Task: estimate the scalar-relativistic r²SCAN result for an isolated pair of neutral He and Ga atoms (lowest electronic state found, positive if the Ga end is positive).
Answer: permanent dipole moment (PDM) at R = 2.2 Å -0.51 D, permanent dipole moment (PDM) at R = 2.4 Å -0.34 D, permanent dipole moment (PDM) at R = 2.6 Å -0.22 D and permanent dipole moment (PDM) at R = 2.8 Å -0.14 D

Task: estimate the PBE0-D3(BJ) result for gaseous Ag(thd) (thd: 2,2,6,6-tetramethyl-3,5-heptanedionato).
Answer: dipole moment μ 1.64 D, HOMO level -6.19 eV, calculated energy difference between the LUMO and the HOMO 3.98 eV, E_ZPE 739.0 kJ mol⁻¹, standard molar entropy S°_m(298 K) 538 J/(mol K) and calculated harmonic wavenumber of the strongest IR absorption band 1637 1/cm

Q: What does scalar-relativistic r²SCAN give for an isolated system of one neutral argon atom and one neutral chromium atom (lowest electronic state found, positive if the Cr end is positive)?
A: The permanent dipole moment (PDM) at R = 0.5 Å is 3.57 D, the permanent dipole moment (PDM) at R = 0.6 Å is 3.33 D, the permanent dipole moment (PDM) at R = 0.7 Å is 2.40 D, the permanent dipole moment (PDM) at R = 0.8 Å is 1.84 D, the permanent dipole moment (PDM) at R = 0.9 Å is 1.36 D and the permanent dipole moment (PDM) at R = 1 Å is 0.53 D.

Q: What does ωB97M-V without VV10//ωB97X-D3(BJ) give for gaseous HfCl2(OiPr) (name: dichloro(isopropoxo)hafnium)?
A: The permanent dipole moment is 3.48 D.

Q: What does ωB97X-D3(BJ) give for gaseous Hf(OSiH2OSiH2OSiH2(cyclo[CHCHCHCHCH]))Cl3?
A: The total dipole moment is 5.29 D.

Q: What does scalar-relativistic r²SCAN give for an isolated pair of neutral Cl and Pb atoms (lowest electronic state found, positive if the Pb end is positive)?
A: The permanent dipole moment (PDM) at R = 0.7 Å is -0.78 D, the permanent dipole moment (PDM) at R = 0.8 Å is 0.23 D, the permanent dipole moment (PDM) at R = 0.9 Å is 0.09 D, the permanent dipole moment (PDM) at R = 1 Å is -0.44 D, the permanent dipole moment (PDM) at R = 1.1 Å is -1.07 D and the permanent dipole moment (PDM) at R = 1.2 Å is -1.63 D.

Task: estimate the PBE0-D3(BJ) result for gaseous Sn(OtBu)4.
Answer: dipole moment μ 0.01 D, HOMO level -7.60 eV, calculated energy difference between the LUMO and the HOMO 6.74 eV, E_ZPE 1319.0 kJ mol⁻¹, standard molar entropy S°_m(298 K) 757 J/(mol K) and calculated harmonic wavenumber of the strongest IR absorption band 976 1/cm

Q: What does scalar-relativistic r²SCAN give for an isolated pair of neutral Zn and Te atoms (lowest electronic state found, positive if the Te end is positive)?
A: The permanent dipole moment (PDM) at R = 2.2 Å is -3.93 D and the permanent dipole moment (PDM) at R = 2.4 Å is -4.26 D.

Q: What does PBE0-D3(BJ) give for gaseous AlBr2Cl?
A: The total dipole moment is 0.24 D, the HOMO energy is -8.76 eV, the calculated ε_LUMO − ε_HOMO is 7.11 eV, the ZPVE is 10.6 kJ mol⁻¹ and the S° at 298 K is 344 J/(mol K).

Q: What does PBE0-D3(BJ) give for gaseous [Nb(NMe2)5]2?
A: The dipole moment μ is 0.06 D, the HOMO level is -5.43 eV, the calculated energy difference between the LUMO and the HOMO is 4.71 eV, the E_ZPE is 2156.9 kJ mol⁻¹, the standard molar entropy S°_m(298 K) is 1129 J/(mol K) and the calculated harmonic wavenumber of the strongest IR absorption band is 2969 1/cm.

Task: estimate the PBE0-D3(BJ) result for gaseous WCl5(NEtMe).
Answer: dipole moment μ 5.67 D, HOMO level -7.98 eV, calculated energy difference between the LUMO and the HOMO 3.48 eV, E_ZPE 310.0 kJ mol⁻¹, standard molar entropy S°_m(298 K) 522 J/(mol K) and calculated harmonic wavenumber of the strongest IR absorption band 357 1/cm

Task: estimate the scalar-relativistic r²SCAN result for an isolated system of one neutral rhodium atom and one neutral platinum atom (lowest electronic state found, positive if the Pt end is positive).
Answer: permanent dipole moment (PDM) at R = 0.9 Å -1.01 D, permanent dipole moment (PDM) at R = 1 Å -0.80 D, permanent dipole moment (PDM) at R = 1.1 Å -0.54 D, permanent dipole moment (PDM) at R = 1.2 Å -0.34 D, permanent dipole moment (PDM) at R = 1.3 Å -1.03 D and permanent dipole moment (PDM) at R = 1.4 Å 0.03 D

Q: What does PBE0-D3(BJ) give for gaseous TiCl3(OtBu)?
A: The dipole moment μ is 4.39 D, the HOMO level is -8.91 eV, the calculated energy difference between the LUMO and the HOMO is 6.17 eV, the E_ZPE is 341.8 kJ mol⁻¹, the standard molar entropy S°_m(298 K) is 485 J/(mol K) and the calculated harmonic wavenumber of the strongest IR absorption band is 1098 1/cm.

Task: estimate the ωB97M-V without VV10//ωB97X-D3(BJ) result for gaseous Zr(NMe2)2(OH) (name: bis(dimethylamido)(hydroxo)zirconium).
Answer: permanent dipole moment 0.71 D

Task: estimate the ωB97X-D3(BJ) result for gaseous CH3OCH3.
Answer: total dipole moment 1.42 D

Task: estimate the scalar-relativistic r²SCAN result for an isolated pair of neutral Sr and Mo atoms (lowest electronic state found, positive if the Mo end is positive) (remark: the basis may hold a barely bound electron too tightly).
Answer: permanent dipole moment (PDM) at R = 0.35 Å -1.91 D

Q: What does rev-vdW-DF2 give for gaseous Ti(C13H21)(Me)3 (C13H21 has SMILES CC(C)(C)c1cc[c-](C(C)(C)C)c1) (from the crystal with space group P21/c, 4 formula units per primitive cell, hypothetical packing copied from the Hf analogue)?
A: The permanent dipole moment is 1.80 D and the ⟨Ti–C⟩ is 2.287 Å.

Task: estimate the PBE0-D3(BJ) result for gaseous Ti(NMe2)3(OMe).
Answer: dipole moment μ 0.46 D, HOMO level -5.87 eV, calculated energy difference between the LUMO and the HOMO 5.51 eV, E_ZPE 750.6 kJ mol⁻¹, standard molar entropy S°_m(298 K) 602 J/(mol K) and calculated harmonic wavenumber of the strongest IR absorption band 2968 1/cm

Task: estimate the ωB97X-D3(BJ) result for gaseous MoO2(NH2)Br.
Answer: total dipole moment 3.85 D

Q: What does scalar-relativistic r²SCAN give for an isolated system of one neutral nitrogen atom and one neutral thallium atom (lowest electronic state found, positive if the Tl end is positive)?
A: The permanent dipole moment (PDM) at R = 0.5 Å is -2.07 D, the permanent dipole moment (PDM) at R = 0.6 Å is -1.56 D, the permanent dipole moment (PDM) at R = 0.7 Å is -1.53 D, the permanent dipole moment (PDM) at R = 0.8 Å is -1.31 D, the permanent dipole moment (PDM) at R = 0.9 Å is -0.75 D and the permanent dipole moment (PDM) at R = 1 Å is 0.04 D.

Task: estimate the PBE0-D3(BJ) result for gaseous ScCl2(NEt2).
Answer: dipole moment μ 4.54 D, HOMO level -6.60 eV, calculated energy difference between the LUMO and the HOMO 4.84 eV, E_ZPE 368.0 kJ mol⁻¹, standard molar entropy S°_m(298 K) 454 J/(mol K) and calculated harmonic wavenumber of the strongest IR absorption band 453 1/cm

Task: estimate the scalar-relativistic r²SCAN result for an isolated system of one neutral chromium atom and one neutral cobalt atom (lowest electronic state found, positive if the Co end is positive).
Answer: permanent dipole moment (PDM) at R = 0.2 Å 0.69 D, permanent dipole moment (PDM) at R = 0.25 Å 0.20 D, permanent dipole moment (PDM) at R = 0.3 Å 0.25 D, permanent dipole moment (PDM) at R = 0.35 Å -1.55 D, permanent dipole moment (PDM) at R = 0.4 Å -2.37 D and permanent dipole moment (PDM) at R = 0.45 Å -2.12 D

Task: estimate the ωB97X-D3(BJ) result for gaseous Pt(CH2CHCH2)(SiH3).
Answer: total dipole moment 4.22 D

Task: estimate the PBE0-D3(BJ) result for gaseous WOI2.
Answer: total dipole moment 1.02 D, HOMO energy -6.63 eV, calculated ε_LUMO − ε_HOMO 3.38 eV, ZPVE 10.8 kJ mol⁻¹ and S° at 298 K 377 J/(mol K)